DFT results

clean Ge(111)-(2×2) adatom reconstruction, reaction SiF4(g) → SiF3* + F* (dissociative adsorption; SiF3 goes to the Ge rest atom and F to the Ge adatom) at an adatom and the nearest rest atom (bare Ge and bare Ge), 1.66 nm² cell by transition-state theory on RPBE//r²SCAN+rVV10 (remark: r2SCAN+rVV10 missed its lab check on barriers; a higher saddle may lie on the way) -> log10 of the rate of crossing the barrier in s⁻¹ (from the gas at 1 Torr, per free site, 300 °C) -8.1, log10 of the rate of crossing the barrier in s⁻¹ (from the gas at 1 Torr, per free site, 400 °C) -6.6, log10 of the rate of crossing the barrier in s⁻¹ (from the gas at 1 Torr, per free site, 500 °C) -5.4
α-cristobalite SiO2(101) with 4.9 single silanols per nm², reaction O-SiH3* + glycol → O-SiH2(OCH2CH2OH)* + H2 (co-reactant's ligand exchange; following O-H* + SiH3(NiPr2) → O-SiH3* + HNiPr2; the grafted Si is bonded to one O of the surface), 1.63 nm² cell by transition-state theory on HSE06-D3(BJ)//r²SCAN+rVV10 (remark: r2SCAN+rVV10 missed its lab check on barriers; a higher saddle may lie on the way) -> log10 of the rate of crossing the barrier in s⁻¹ (from the gas at 1 Torr, per free site, 100 °C) -7.3, log10 of the rate of crossing the barrier in s⁻¹ (from the gas at 1 Torr, per free site, 200 °C) -6.1, log10 of the rate of crossing the barrier in s⁻¹ (from the gas at 1 Torr, per free site, 300 °C) -5.3, log10 of the rate of crossing the barrier in s⁻¹ (from the gas at 1 Torr, per free site, 400 °C) -4.8, log10 of the rate constant of crossing the barrier in s⁻¹ (from the adsorbed state, 100 °C) -6.0, log10 of the rate constant of crossing the barrier in s⁻¹ (from the adsorbed state, 200 °C) -2.2
NH<sub>2</sub>/NH-terminated a-Si<sub>3</sub>N<sub>4</sub> (4.3 NH<sub>2</sub> nm⁻², 4.3 NH nm⁻²), etch step (*N)2(*NH)Si(NH2) + HF(g) → (*N)2SiF(NH2)···*NH2 (HF adding across the Si-N back bond (to *NH), with a neighbouring group of the surface as the proton's relay), at the Si that starts bonded to N at 1.71, N at 1.71, N at 1.81 and N at 1.85 Å, 1.16 nm² cell by transition-state theory on HSE06-D3(BJ)//r²SCAN+rVV10 (remark: r2SCAN+rVV10 missed its lab check on barriers; a higher saddle may lie on the way; its edge-sharing tetrahedra may be unusually reactive; one patch of a glass that a learned potential made; one site of one small amorphous model; the saddle covers only a later part of the step; the surface is metastable, as it has a lower form) -> log10 of the rate of crossing the barrier in s⁻¹ (from the gas at 1 Torr, per free site, 250 °C) -6.4, log10 of the rate of crossing the barrier in s⁻¹ (from the gas at 1 Torr, per free site, 600 °C) -2.9, log10 of the rate constant of crossing the barrier in s⁻¹ (from the adsorbed state, 25 °C) -15.3, log10 of the rate constant of crossing the barrier in s⁻¹ (from the adsorbed state, 250 °C) -3.0, log10 of the rate constant of crossing the barrier in s⁻¹ (from the adsorbed state, 600 °C) 3.7